Simulation summary

Ba4CuAgAu2O8 (I4/mmm), external pressure of 5 GPa | r2SCAN | relative change in volume ΔV/V_0: -5.718 %
TaNb2MoCo8 (P3m1), external pressure of 10 GPa | PBEsol | relative change in volume ΔV/V_0: -3.435 %
C28H12F4N4O2S2 (P-1), at 1 GPa | r2SCAN+D3(BJ) (remark: doubtful: two programs disagree under rVV10) | relative change in volume ΔV/V_0: -5.982 %
chalcopyrite zinc germanium diarsenide, external pressure of 1 GPa | HSE06 | relative change in volume ΔV/V_0: -1.387 %